Simulation summary

When an O atom (bonded to 3 In and 1 Zn; 3.60 Å from the defect) at interstitial H (charge +1; as a hydroxyl; nearest metals Ga at 2.3 Å, Zn at 2.5 Å, Zn at 2.5 Å, In at 2.6 Å and Zn at 2.7 Å) in amorphous InGaZnO4 is calculated with r2SCAN meta-GGA (remark: such values missed their lab check; a learned potential made the glass), the ¹⁷O quadrupolar coupling constant C_Q is 2.01 MHz and the electric field gradient asymmetry parameter is 0.22.
We ran PBEsol ΔSCF on r2SCAN+rVV10 geometries on an N atom (bonded to 3 H, and to Hf of the surface; donating an H bond to O) of intact adsorbed NH3 on clean m-HfO₂(1̄11) (surface coverage 0.76 nm⁻²) (remark: its lab check passed, but had no case like this) and found that its N 1s binding energy (referenced to the vacuum level of the adsorbate-free surface, calibrated to one measured line) is 405.62 eV.
When an ordered monolayer of the alcohol C8H18O (R-OH → RO* + ½ H2, R = octyl) on clean copper (111) surface (surface density 4.55 molecules per nm², 1 in each cell) is calculated with optB88-vdW on rev-vdW-DF2 geometries (remark: this kind of calculation missed its lab check; such changes were mostly too negative; noisy by about 0.05 eV), the overlayer-induced change in work function ΔW is -1.56 eV.
We ran rev-vdW-DF2 on the reaction CH3NH2* → CH3NH* + H* on Al-terminated Al3Ti(110) and found that its breaking N-H bond distance at the TS is 1.57 Å, its magnitude of the TS imaginary frequency with the slab atoms held fixed is 1197 cm-1, its net adsorbate charge at the transition state from Bader analysis is -0.93 e and its zero-point energy contribution to the forward activation barrier is -0.27 eV.